{"formula": "bare ruthenium(0001)", "case": "methoxo(methyl)bis(methylcyclopentadienyl)hafnium adsorbed on a full inhibitor layer of aniline (bound by aniline → C6H6N* + ½ H2; 1.9 per nm²), in-plane cell area 1.57 nm²", "xc": "r2SCAN+rVV10", "shortest hydrogen–ruthenium distance, from the molecule to the surface [Å]": 2.69, "elevation of the precursor's Hf above the highest non-hydrogen atom of the undisturbed layer [Å]": 3.1, "adsorbate net charge from Bader analysis [e]": -0.05}